NV2Zr (space group Cmmm, orthorhombic)
functional: PBEsol
lowest zone-centre optic mode frequency (negative when imaginary): 163.2 cm-1

Sr4Au3Sb (space group I4/mmm), +1% biaxial strain in the (001) plane
functional: PET-OMAD-S (machine-learned potential)
E_strained − E_unstrained: 1.362 meV/atom
average in-plane stress (tensile positive): 0.782 GPa

KLaZrSnO6 (space group I-4), +1% biaxial strain in the (110) plane
functional: r2SCAN
mean atomic volume: 13.8 Å^3/atom

Br4CsInK2 (space group I4/mmm, tetragonal), at 1 GPa
functional: r2SCAN-L
harmonic mean of the directional hole effective masses: 0.472 m0

CoCu4Pt3 (space group C2/m, monoclinic)
functional: r2SCAN
mean bond length between the Cu site and its 12 nearest neighbours: 2.651 angstrom

As2Ru2SeTe (space group P-1, triclinic), on the lattice of Fe2As2TeSe
functional: HSE06
mean NN distance: 2.378 angstrom
average distance from the Ru site to its first coordination shell: 2.446 angstrom

BiCrTe2 (space group R-3m, rhombohedral), at 3 GPa
functional: PBEsol
average DOS within approximately ±0.4 eV of the Fermi level: 0.488 states/eV per atom

Hg5ZnS2Te4 (space group P3m1), +2% uniaxial strain along [1-100], other dimensions held
functional: PET-OMat-S (machine-learned potential)
E_strained − E_unstrained: 2.444 meV/atom
tension-positive uniaxial stress: 1.165 GPa

CoIr2Ni13 (space group P4/mmm, tetragonal)
functional: PBEsol
magnetization M: 0.57 μ_B/atom

Al4CrPt2 (space group R-3m, rhombohedral)
functional: PBEsol+DMFT
long-time d-shell moment in the paramagnet (maximum over sites): 3.106 μ_B
max. instantaneous d moment: 3.399 μ_B

Ni7Sn3 (space group C2/m, monoclinic)
functional: MACE-MPA-0 (machine-learned potential)
modulus of rigidity (Hill average): 53.20 GPa
VRH Young's modulus: 142.9 GPa
Poisson's ratio νH in the Hill approximation: 0.343
aggregate compressional wave velocity VP: 4.859 km/s
transverse acoustic velocity vT in polycrystalline form: 2.376 km/s
Debye characteristic temperature from elastic data: 333.6 K

Co4MoNb (space group C2/m, monoclinic)
functional: r2SCAN
calculated density: 9.215 g cm⁻³
mean NN distance: 2.542 angstrom
unit cell dimension a: 8.319 angstrom
b: 3.693 angstrom
lattice constant c: 5.243 angstrom
lattice parameter β (conventional cell): 108.2 °